Within PBEsol on r²SCAN geometries, V migration by the vacancy mechanism in ScAl (space group Pm-3m) (on Al's site, paired with a vacancy of Al, rich limits set by the pure elements or spontaneous vacancies, ignoring other compounds) (remark: the same calculation in r2SCAN missed its lab check; the whole cell distorts, so it may depend on the cell's size; an upper bound; diffusion in real samples may be far faster) is found to have a diffusion activation energy at the equilibrium vacancy concentration under Sc-rich conditions of 3.39 eV and a diffusion activation energy at the equilibrium vacancy concentration under Al-rich conditions of 4.32 eV.
a Pca2_1 HfO2 (111) slab in vacuum (10 cation layers) (polarization along c, 1 F⁻ adsorbed on the positive surface and 1 O replaced by F on the negative surface per 45 Å² cell) was studied in r²SCAN+rVV10 (remark: not checked against measurements), where its average Bader charge per cation in cation layer 7 from the P+ surface equals 2.66 e, its average Bader charge per cation in cation layer 8 from the P+ surface equals 2.66 e, its average Bader charge per cation in cation layer 9 from the P+ surface equals 2.67 e and its average Bader charge per cation in cation layer 10 from the P+ surface equals 2.65 e.
An O atom (bonded to 1 Ga and 2 Zn at 1.82 to 2.00 Å) in amorphous Ga-Zn oxide (Ga:Zn = 1:2) (defect-free, quenched sample 3) was studied in HSE06 on r²SCAN geometries (remark: such values missed their lab check; a learned potential made the glass), where its oxygen-17 quadrupolar coupling C_Q equals -4.89 MHz.
Within rev-vdW-DF2, the band of the symmetric Ru-C stretch of CH bonded to two C and Ru (mixed with the skeletal bend at Ru bonded to seven C and O; one mode per cell) at the reacting site before the step O-Ru(C5H5)(CO)2* + H2O → O-Ru(OH)(CO)2* + CpH (earlier: RuCpEt(CO)2 binds at O-H and loses Et as C2H6) on hydroxylated (101) face of α-cristobalite SiO2 with 4.9 OH nm⁻² present as single silanols (cell covering 1.6 square nanometres) is found to have an average bond length for the stretching mode of 2.293 Å.
Within DFT-r2SCAN, Al on a lattice site paired with a Cr interstitial defect in c-Si (total magnetic moment 4 μB for q = +1 and 5 μB for q = 0) is found to have a mass-weighted structural difference ΔQ = (Σ m_i ΔR_i²)^½ between charge states +1 and 0 of 0.90 amu^½ Å and a largest single-atom relaxation between charge states +1 and 0 of 0.06 Å.
The reaction Y* + 3 F* + CH3OH(g) → Y vacancy + YF2(OCH3)(g) + HF(g) at a top Y atom (originally bonded to 3 O and 3 F) on fluorinated bixbyite Y2O3(111) with 3.1 F/nm² (simulation cell with a 1.94 nm² cross-section parallel to the surface) was studied in ωB97M-V//r²SCAN+rVV10 (remark: r2SCAN+rVV10 missed its lab check on which materials etch), where its overall reaction energy per atom removed equals 9.56 eV.
Re (space group P63/mmc) (pure shear stress on the (10-10) plane in the [-12-10] direction) was studied in DFT-r2SCAN (remark: in r2SCAN the structure is unstable, or nearly so, even before it's strained), where its ε_⊥ (normal to the slip plane) at shear strain γ = 15.6% equals 4.1 %, its ε_⊥ (normal to the slip plane) at shear strain γ = 17.5% equals 4.8 % and its ε_⊥ (normal to the slip plane) at shear strain γ = 21% equals 5.9 %.
A Nb atom occupying a Ga lattice site in β-Ga2O3 (space group C2/m) (octahedrally coordinated Ga site, +1 charge state, spin with 1 unpaired electron, without carrier scattering, averaged over crystal directions) was studied in r²SCAN + T-matrix and Boltzmann transport (remark: this method missed its lab check on dopants that give free carriers; the defect's scattering is probably a little low; leaves out scattering by the defect's spin or reorientation), where its concentration of defects at which the phonon thermal conductivity at room temperature falls by 10% equals 1.1e+20 cm^-3.
S on P's site next to a vacancy of P in zinc-blende InP (space group F-43m) (charge +1, spin 1/2, about C1 symmetry, nucleus: In with 2 P at 2.63 to 2.71 Å and 2 In at 3.22 to 3.23 Å, 3.22 Å from the atom with the most spin) was studied in DFT-HSE06 (remark: this charge is never the stable one; the isotropic part lacks core polarization), where its ¹¹⁵In HFC tensor principal value closest to zero equals -185 MHz, its indium-115 hyperfine tensor eigenvalue with the second-largest absolute value equals -366 MHz and its principal ¹¹⁵In hyperfine coupling constant of largest magnitude equals -379 MHz.
Within DFT-r2SCAN, the Σ5 (670)/(9-20)[001] asymmetric tilt boundary in an fcc Rh bicrystal (remark: not checked against measurements) is found to have a work of decohesion to relaxed, pristine free surfaces of 3.87 J/m2 and a bulk cleavage energy on the grain boundary planes of 5.47 J/m2.
Within DFT-r2SCAN, a Zn atom (bonded to 4 O at 1.90 to 2.11 Å) in gallium zinc oxide (amorphous, 1 Ga per 1 Zn) (defect-free quenched configuration #6) (remark: such values missed their lab check; a learned potential made the glass) is found to have an electric quadrupole interaction constant C_Q(⁶⁷Zn) of -26.5 MHz and a η_Q of 0.50.
Within PBEsol on rescaled r²SCAN geometries, Cl bound to the C vacancy in Ta2C (space group P-3m1) (remark: not checked against measurements; the lowest interstitial has a host atom off its site, which may take a high barrier to reach; in the undisturbed crystal it would dissolve less, bind to vacancies more strongly and perhaps move faster) is found to have a base-10 logarithm of the number of vacancies per host atom needed to bind half of the chlorine atoms at 100 °C of -42.9, a base-10 logarithm of the number of vacancies per host atom needed to bind half of the chlorine atoms at 400 °C of -23.5 and a base-10 logarithm of the number of vacancies per host atom needed to bind half of the chlorine atoms at 800 °C of -14.5.